DFT results

U-Sn compound USn (space group R-3m)
functional: LDA
mean density of states in a window of roughly ±0.2 eV centred on EF: 2.468 states/eV per atom
mean carrier speed at the Fermi energy: 2.178 10⁵ m/s
spin polarisation near the Fermi level: 45.17 %
largest single-site spin moment (m_max): 1.488 μB

Hf2VS2Se4 (space group P-3m1), uniaxial strain ∥ [0001]: +0.8%
functional: GGA-PBEsol
mean density of states in a window of roughly ±0.2 eV centred on EF: 0.230 states/eV per atom
spin polarisation near the Fermi level: 76.84 %
largest single-site spin moment (m_max): 1.493 μB

ZnGa2GeO6 (space group P-6m2)
functional: r2SCAN+D3(BJ)
mean density of states in a window of roughly ±0.2 eV centred on EF: 0.064 states/eV per atom

Ta-Pd compound TaPd (space group R-3m)
functional: HSE
mean density of states in a window of roughly ±0.2 eV centred on EF: 0.755 states/eV per atom
mean carrier speed at the Fermi energy: 5.529 10⁵ m/s
Voigt–Reuss–Hill shear modulus: 54.29 GPa
Young's modulus (Voigt–Reuss–Hill average): 149.6 GPa
total energy with respect to the P4/nmm structure: 331.2 meV atom⁻¹
Poisson's ratio (Voigt–Reuss–Hill average): 0.378

aluminum arsenide AlAs (space group Cmcm)
functional: LDA
mean density of states in a window of roughly ±0.2 eV centred on EF: 0.421 states/eV per atom

Pd, (111) biaxial strain, ε = -0.75%
functional: LAK
mean density of states in a window of roughly ±0.2 eV centred on EF: 2.314 states/eV per atom
mean carrier speed at the Fermi energy: 2.610 10⁵ m/s
strain-induced change in total energy: 0.981 meV atom⁻¹
average in-plane stress (tensile positive): -1.429 GPa

Sc-Pd-Cd compound ScPd2Cd (space group Fm-3m)
functional: MS2
mean density of states in a window of roughly ±0.2 eV centred on EF: 0.557 states/eV per atom
mean carrier speed at the Fermi energy: 6.463 10⁵ m/s

L12 ScIr3 (space group Pm-3m)
functional: HISS
mean density of states in a window of roughly ±0.2 eV centred on EF: 0.726 states/eV per atom
mean carrier speed at the Fermi energy: 4.896 10⁵ m/s

hafnium zirconium carbide Hf5ZrC2 (space group C2)
functional: BEEF-vdW
mean density of states in a window of roughly ±0.2 eV centred on EF: 0.737 states/eV per atom

InGaAl2Sb4 (space group P222)
functional: r2SCAN+D3(BJ)
mean density of states in a window of roughly ±0.2 eV centred on EF: 0.344 states/eV per atom

MnBGe (space group P2_1/m), in the MnBSi lattice
functional: HSE
mean density of states in a window of roughly ±0.2 eV centred on EF: 0.036 states/eV per atom

Nb5C4N (space group R-3m), at 10 GPa
functional: r2SCAN+SOC
mean density of states in a window of roughly ±0.2 eV centred on EF: 0.358 states/eV per atom

Mo-Ta-Nb compound MoTa2Nb4 (space group C2/m), at 9 GPa
functional: GGA-PBEsol
mean density of states in a window of roughly ±0.2 eV centred on EF: 1.073 states/eV per atom

Zr-Ag-Ni-In compound Zr2AgNi3In2 (space group P-4m2), ε = +3% along [001], all other strain components zero
functional: SOGGA11
mean density of states in a window of roughly ±0.2 eV centred on EF: 0.749 states/eV per atom
strain-induced change in total energy: 4.744 meV atom⁻¹
uniaxial tensile stress (negative in compression): 3.740 GPa

Ru-Pt-Al compound Ru2PtAl3 (space group P4/mmm), at 20 GPa
functional: HSE12
mean density of states in a window of roughly ±0.2 eV centred on EF: 0.163 states/eV per atom

LaCrC2 (space group Amm2)
functional: BLYP
mean density of states in a window of roughly ±0.2 eV centred on EF: 0.365 states/eV per atom
mean carrier speed at the Fermi energy: 2.651 10⁵ m/s
spin polarisation near the Fermi level: 11.82 %
largest single-site spin moment (m_max): 1.451 μB